First-principles data

formula  case  theory  remark  result
gaseous MnBr(CO)  name: bromo(carbonyl)manganese  ωB97M-V//ωB97X-D3(BJ)  not checked against measurements; spin-contaminated  vertical electron affinity 1.22 eV
gaseous ZnFI  name: fluoroiodozinc  B2GP-PLYP-D3(BJ)//ωB97X-D3(BJ)  not checked against measurements; probably a little low, as the bonds to iodine come out too short  vertical electron affinity 0.34 eV; anion vertical detachment energy 2.21 eV
gaseous AlFI2  name: fluorodiiodoaluminium  ωB97M-V//ωB97X-D3(BJ)  not checked against measurements  vertical electron affinity 0.28 eV; adiabatic electron affinity 1.47 eV; anion vertical detachment energy 2.50 eV
gaseous MnI3  name: manganese triiodide  CCSD(T)//ωB97X-D3(BJ)  not checked against measurements; probably a little low, as the bonds to iodine come out too short  vertical electron affinity 3.38 eV
gaseous ZrI4  name: zirconium tetraiodide  PBE0-D3(BJ)//ωB97X-D3(BJ)  not checked against measurements; probably a little low, as the bonds to iodine come out too short  vertical electron affinity 1.69 eV; anion vertical detachment energy 2.16 eV
gaseous HfCp(OMe)  name: (cyclopentadienyl)(methoxo)hafnium  B2GP-PLYP-D3(BJ)//ωB97X-D3(BJ)  not checked against measurements; spin-contaminated  vertical electron affinity 0.21 eV; adiabatic electron affinity 0.28 eV; anion vertical detachment energy 0.30 eV
gaseous RuF  name: ruthenium monofluoride  B2GP-PLYP-D3(BJ)//ωB97X-D3(BJ)  not checked against measurements; includes a large, rough spin-orbit shift; not a one-electron transition, so may not be a spectrum's first strong band  vertical electron affinity 1.27 eV; anion vertical detachment energy 1.38 eV
gaseous WO2I  name: iododioxotungsten  ωB97M-V//ωB97X-D3(BJ)  not checked against measurements; probably a little low, as the bonds to iodine come out too short  vertical electron affinity 2.45 eV
gaseous Cu(O2CH)  name: (formato)copper  ωB97M-V//ωB97X-D3(BJ)  not checked against measurements  vertical electron affinity 0.83 eV; adiabatic electron affinity (the anion is rearranged) 1.13 eV; anion vertical detachment energy (the anion is rearranged) 1.55 eV
gaseous InH2I  name: dihydridoiodoindium  r2SCAN-D4//ωB97X-D3(BJ)  not checked against measurements; probably a little low, as the bonds to iodine come out too short  vertical electron affinity 0.66 eV; anion vertical detachment energy 2.05 eV
gaseous W(PH3)  name: (phosphine)tungsten  ωB97M-V//ωB97X-D3(BJ)  not checked against measurements; a ground state's spin is unsure; the neutral has a lower form  vertical electron affinity 0.24 eV; adiabatic electron affinity (the anion is rearranged) 2.15 eV
gaseous CoHF  name: fluorohydridocobalt  B2GP-PLYP-D3(BJ)//ωB97X-D3(BJ)  not checked against measurements; spin-contaminated  vertical electron affinity 1.36 eV; adiabatic electron affinity 1.43 eV; anion vertical detachment energy 1.48 eV
gaseous HfCpH  name: (cyclopentadienyl)hydridohafnium  B2GP-PLYP-D3(BJ)//ωB97X-D3(BJ)  not checked against measurements; a ground state's spin is unsure; a structure keeps a stray imaginary mode; spin-contaminated  vertical electron affinity 0.26 eV; adiabatic electron affinity 0.31 eV
gaseous ReI2  name: rhenium diiodide  PBE0-D3(BJ)//ωB97X-D3(BJ)  not checked against measurements; probably a little low, as the bonds to iodine come out too short  vertical electron affinity 2.15 eV; anion vertical detachment energy 2.16 eV
gaseous Rh(CO)2  name: dicarbonylrhodium  ωB97M-V//ωB97X-D3(BJ)  not checked against measurements  vertical electron affinity 1.29 eV
gaseous V(vinyl)Cl3  name: trichloro(vinyl)vanadium  ωB97M-V//ωB97X-D3(BJ)  not checked against measurements  vertical electron affinity 3.12 eV; anion vertical detachment energy 4.06 eV
gaseous PdF3  name: palladium trifluoride  ωB97M-V//ωB97X-D3(BJ)  not checked against measurements  vertical electron affinity 4.35 eV; adiabatic electron affinity 4.78 eV; anion vertical detachment energy 5.10 eV
gaseous Mo(MeCp)  name: (methylcyclopentadienyl)molybdenum  CCSD(T)//ωB97X-D3(BJ)  not checked against measurements  vertical electron affinity 0.93 eV; adiabatic electron affinity 1.09 eV; anion vertical detachment energy 1.23 eV
gaseous Ta(NEt2)  name: (diethylamido)tantalum  ωB97M-V//ωB97X-D3(BJ)  not checked against measurements  vertical electron affinity 0.08 eV; adiabatic electron affinity 0.18 eV; anion vertical detachment energy 0.25 eV
gaseous TiCl(OEt)  name: chloro(ethoxo)titanium  B2GP-PLYP-D3(BJ)//ωB97X-D3(BJ)  not checked against measurements; spin-contaminated  vertical electron affinity 0.72 eV; adiabatic electron affinity 0.75 eV; anion vertical detachment energy 0.79 eV
gaseous TiClI  name: chloroiodotitanium  r2SCAN-D4//ωB97X-D3(BJ)  not checked against measurements; probably a little low, as the bonds to iodine come out too short  vertical electron affinity 1.41 eV
gaseous CuH(hfac)  name: (hexafluoroacetylacetonato)hydridocopper  PBE0-D3(BJ)//ωB97X-D3(BJ)  not checked against measurements; the double hybrid and the other functionals disagree  vertical electron affinity 2.32 eV; adiabatic electron affinity 2.77 eV; anion vertical detachment energy 3.44 eV
gaseous SiBr2  name: dibromosilylene  r2SCAN-D4//ωB97X-D3(BJ)  not checked against measurements  vertical electron affinity 1.31 eV; adiabatic electron affinity 1.59 eV; anion vertical detachment energy 1.75 eV
gaseous FeF2(CO)  name: carbonyldifluoroiron  ωB97M-V//ωB97X-D3(BJ)  not checked against measurements; spin-contaminated  vertical electron affinity 0.70 eV; adiabatic electron affinity 1.49 eV; anion vertical detachment energy 2.47 eV